rev-vdW-DF2 run on HI adsorbed on Al-terminated θ-CuAl2(001) precovered with 10.9 F per nm², 1.46 nm² cell (remark: the surface itself rearranges; the layer rearranges into a lower form than its reference; the search may have missed a lower arrangement of the layer; may include a further rebuilding of the surface) finished: I-H bond length of the adsorbed species = 1.64 angstrom
rev-vdW-DF2 run on HI adsorbed on Si-terminated TaSi2(10-12) finished: I-H bond length of the adsorbed species = 1.72 angstrom
rev-vdW-DF2 run on HI on Ni/Si-terminated NiSi(111) (remark: some starts fell apart, so it may be short-lived) finished: I-H bond length of the adsorbed species = 1.65 angstrom